Computed values

CoSn<sub>4</sub> (100) (P4/nbm), 9.3 Å film | SevenNet-0 (machine-learned potential) | E<sub>surf</sub> 0.56 J/m^2